Computed values

We ran HISS on an O vacancy near the interface of orthorhombic Hf0.5Zr0.5O2(100) on amorphous Al2O3 (2.9 Å into the amorphous Al2O3 from interface 2, at a site bonded to 3 Al) (remark: one site in one model; a lower structure may be missing; the same calculation in HSE06 missed its lab check) and found that its transition level above valence band of orthorhombic Hf0.5Zr0.5O2 (+2/0) is 5.47 eV.
We ran HSE06 on an O vacancy with added H near the interface of orthorhombic Hf0.5Zr0.5O2(100) on amorphous SiO2 (3.0 Å into the orthorhombic Hf0.5Zr0.5O2 from interface 1) (remark: one site in one model; this method missed its lab check) and found that its transition level above valence band of orthorhombic Hf0.5Zr0.5O2 (+1/0) is 4.95 eV.